Computed values

DFT (PBE) gives cesium potassium indium arsenide (Cs3K9In2As6) in Pm a mean separation ⟨d⟩ between cesium and its 11 closest neighbors of 3.809 Å and a mean separation ⟨d⟩ between potassium and its 11 closest neighbors of 3.788 Å.